* low-density amorphous structure of InGaZnO4 at 4.75 grams per cubic centimetre, O atom (neighbours Ga at 1.86 Å (which has 3 O), Zn at 1.95 Å (4 O), In at 2.16 Å (5 O); 2.8 Å from the defect) at an O vacancy holding two H (charge 0; as two H on metals; the missing O was bonded to 2 In, 1 Ga and 1 Zn; nearest metals Zn at 2.0 Å, Ga at 2.4 Å, In at 2.5 Å, In at 2.5 Å and Ga at 3.3 Å): LAK ΔSCF on r²SCAN geometries (remark: not checked against measurements; a learned potential made the glass) O 1s core-level shift (CLS) from the mean O binding energy in the pristine film 0.04 eV